{"formula": "*SiF3CH3 → *SiF2CH3 + *F over Pt(111)", "xc": "harmonic transition-state theory on RPBE//rev-vdW-DF2", "log10 of the backward rate constant in site⁻¹ s⁻¹ at 300 °C and unit coverages": 10.4, "log10 of the reaction probability per gas-surface collision at 300 °C": -19.6}
{"formula": "single Co adatom on Ir-substituted Mo(110) (Ir in 1/4 of the top layer)", "xc": "r2SCAN+rVV10", "remark": "this method missed its lab check on metal adatoms; the added element's arrangement is assumed", "adatom adsorption energy, E_ads = E(slab+atom) − E(slab) − E(atom) [eV]": -4.347}
{"formula": "Nb4N3 (niobium nitride)", "sg": "I4/mmm, #139", "case": "V_N–B complex, the lowest of the inequivalent N sites, B next to 6 Nb", "xc": "DFT (r2SCAN)", "shortest boron-niobium distance [angstrom]": 2.15, "distance from B to the nearest ideal N lattice site (vacant) [angstrom]": 0.00}
{"formula": "H interstitial in amorphous In-Al-O (In:Al = 2:1)", "xc": "hybrid DFT (HSE06)", "remark": "a learned potential made the glass; not checked against measurements; the RPA puts such levels lower in energy", "standard deviation σ of the site-resolved (+1/-1) charge-state transition levels (hydride centers only at charge -1) [eV]": 0.17}
{"formula": "amorphous ternary oxide containing indium and gallium in a mole ratio of 1 to 1", "case": "O atom (neighbours In at 2.04 Å (which has 5 O), In at 2.05 Å (5 O), In at 2.22 Å (5 O); 2.55 Å from the defect) at an O vacancy holding one H (charge -1; as H on metal; the missing O was bonded to 3 In and 1 Ga; nearest metals In at 1.6 Å, Ga at 1.7 Å, In at 2.4 Å, In at 2.4 Å and Ga at 3.6 Å)", "xc": "LAK ΔSCF on r2SCAN geometries", "remark": "not checked against measurements; a learned potential made the glass; metals trap two of the electrons, and in HSE06 such forms are almost never as stable as charge +1; without the cell's charged background, about 0.2 eV higher per unit of positive charge", "O 1s binding energy relative to the average for oxygen in the defect-free film [eV]": -0.71}
{"formula": "initial complex formed between GeH2(OH)2 and H2O in the gas phase before protolytic cleavage to GeH(OH)3 and H2", "case": "singlet", "xc": "ωB97X-D3(BJ)", "S_rel (298 K, 1 bar, separated reactants as zero) [J/(mol K)]": -124.0, "total Hirshfeld charge of the reactant 1 fragment [e]": -0.01}
{"formula": "CH2CHCH adsorbed on Al/Ir-terminated IrAl(110) precovered with 3.9 Al per nm²", "case": "1.02 nm² cell", "xc": "RPBE//rev-vdW-DF2", "remark": "the same calculation in rev-vdW-DF2 missed its lab check on clean surfaces", "ΔE_form (ref. CH4(g) and H2(g)) [eV]": 2.56, "change in E_ads with respect to the pristine surface (positive = less strongly bound) [eV]": -1.25}
{"formula": "C", "sg": "Fd-3m", "case": "Cl on C's site, net spin 1 μB at charge +2 and 2 μB at charge +1", "xc": "hybrid DFT (HSE06)", "remark": "the spin is unsure; such values missed their lab check", "Franck–Condon energy EFC in final charge state +2, from the ground-state geometry of initial charge state +1 [eV]": 0.55, "HR factor, q = +2, starting at the q = +1 geometry": 6.8, "energy of the effective phonon mode at charge +2, 1D configuration coordinate for the +2/+1 transition [meV]": 81, "Franck–Condon energy EFC in final charge state +1, from the ground-state geometry of initial charge state +2 [eV]": 0.66, "HR factor, q = +1, starting at the q = +2 geometry": 8.9, "energy of the effective phonon mode at charge +1, 1D configuration coordinate for the +2/+1 transition [meV]": 75}